Compound  Case  Method  Remark  Result
hydroxylated (101) surface of α-cristobalite SiO₂, 4.9 OH nm⁻², all single silanols  reaction Al-O-H* + HfCl4 → Al-O-HfCl3* + HCl (next cycle's ligand exchange; following O-H* + AlMe3 → O-AlMe2* + CH4 and then O-AlMe2* + H2O → O-AlMe(OH)* + CH4 and then O-AlMe(OH)* + H2O → O-Al(OH)2* + CH4; the grafted Al is bonded to one O and one OH of the surface), 1.63 nm² surface cell  HSE06-D3(BJ)//r2SCAN+rVV10  not checked against measurements  ΔE_ads before reaction (negative if bound) -1.83 eV; energy change on going from the separated reactants to the separated products -0.47 eV; energy of the separated products relative to the separated reactants, at the best site found -0.72 eV; ΔE_rxn from the separated reactants to the adsorbed products, prior to desorption -0.73 eV; desorption energy of the gaseous product 0.26 eV
Si(100)-(2×1), with one Br on each dimer atom  etch step (*Si)2(*SiBr)SiBr + HCl(g) → (*Si)2SiBrCl + *SiHBr (HCl breaking the Si-Si dimer bond), 1.18 nm² cell  HSE06-D3(BJ)//r2SCAN+rVV10 with a ωB97M-V cluster correction  not checked against measurements  energy of adsorption before reaction (negative = favourable) -0.19 eV; relative energy of the product (separated reactants = 0) 0.33 eV
H/Si(110) surface, H-covered everywhere but the reaction site  reaction BH3(g) → BH2* + H* (dissociative adsorption) at two bonded surface atoms (bare Ge and bare Ge), 1.25 nm² surface cell  RPBE//r2SCAN+rVV10  not checked against measurements  ΔE_ads before reaction (negative if bound) -0.69 eV; product energy referenced to the separated reactants -0.87 eV
aminated monoclinic-phase HfO₂(001) whose surface holds 3.8 bridging NH₂ and 3.8 bridging OH per nm²  etch step *Hf + *OH + HI(g) → *Hf-I + H2O(g) (HI turning OH into H2O), 1.06 nm² surface cell  HSE06-D3(BJ)//r2SCAN+rVV10  not checked against measurements; the surface is metastable, as it has a lower form  adsorption energy of the reactant in the initial state, negative when bound -0.41 eV